titanium tungsten aluminum carbide (Ti2W2AlC3) in P3m1, +2% uniaxial strain along [0001], other dimensions held by revPBE → DOS within ~0.4 eV of E_F 0.300 states/eV per atom
orthorhombic MnNiGe, +3.6% uniaxial strain along [010], other dimensions held by optB88-vdW → DOS within ~0.4 eV of E_F 0.569 states/eV per atom, spin polarization P close to the Fermi level -33.18 %, largest local magnetic moment (spin contribution) 3.053 Bohr magnetons
Co3ZnN in Pm-3m, spins ferromagnetic by revPBE → DOS within ~0.4 eV of E_F 0.900 states/eV per atom, spin polarization P close to the Fermi level -36.41 %, largest local magnetic moment (spin contribution) 0.997 Bohr magnetons
Fe-Co-Ni compound Fe9Co5Ni2 in P4/mmm, -2.4% uniaxial strain along [100] by DFT (PBEsol) → DOS within ~0.4 eV of E_F 0.945 states/eV per atom, spin polarization P close to the Fermi level -60.01 %, largest local magnetic moment (spin contribution) 2.670 Bohr magnetons, E_strain 2.454 meV atom⁻¹, applied uniaxial stress (σ > 0 for tension) -2.580 GPa
tantalum niobium oxide (TaNb3O8) in Pmmm by r2SCAN+rVV10 → DOS within ~0.4 eV of E_F 0.428 states/eV per atom
chromium tantalum niobium nitride (CrTaNb4N6) in P3m1, on the lattice of TiTaNb4N6 by DFT (PBE) → DOS within ~0.4 eV of E_F 0.291 states/eV per atom, spin polarization P close to the Fermi level 38.99 %, largest local magnetic moment (spin contribution) 0.807 Bohr magnetons
W3HfSe6Te2 in P-6m2 by optB88-vdW → DOS within ~0.4 eV of E_F 0.189 states/eV per atom
Pt4Se7Te in Cm, -2.4% biaxial strain in the (001) plane, other dimensions held by rev-vdW-DF2 → DOS within ~0.4 eV of E_F 0.315 states/eV per atom, E_strain 12.14 meV atom⁻¹, average of the two in-plane principal stresses (tension taken as positive) -4.025 GPa
tantalum niobium carbide (TaNbC2) in P-3m1 by DFT (PBE) → DOS within ~0.4 eV of E_F 0.337 states/eV per atom, energy relative to the ordered P3m1 structure 1.962 meV atom⁻¹
lead scandium selenide (Pb2Sc2Se5) in P-3m1, P-3m1 order with 43% unlike pairs by rev-vdW-DF2 (remark: doubtful) → DOS within ~0.4 eV of E_F 0.201 states/eV per atom
ruthenium silicide (Ru5Si3) in P63/mcm by DFT (PBE) → DOS within ~0.4 eV of E_F 0.728 states/eV per atom
V-Mn-Fe compound VMnFe4 in P-6m2, +3% biaxial strain in the (0001) plane, other dimensions held by DFT (PBEsol) (remark: doubtful: the average over energy may be far from the value at the Fermi level itself, and can even change the other way) → DOS within ~0.4 eV of E_F 1.315 states/eV per atom, spin polarization P close to the Fermi level -2.20 %
TiTaNbN3 in Pmm2 by DFT (PBE) → DOS within ~0.4 eV of E_F 0.433 states/eV per atom
W3MoSe2Te6 in Pm by rVV10 → DOS within ~0.4 eV of E_F 0.293 states/eV per atom
barium zirconium titanium selenide (Ba3ZrTi2Se9) in P4mm, +1.2% biaxial strain in the (100) plane by DFT (PBEsol) → DOS within ~0.4 eV of E_F 0.256 states/eV per atom, E_strain 1.649 meV atom⁻¹, average of the two in-plane principal stresses (tension taken as positive) 0.727 GPa
Sn6C5Ge in P3m1 by rVV10 → DOS within ~0.4 eV of E_F 0.229 states/eV per atom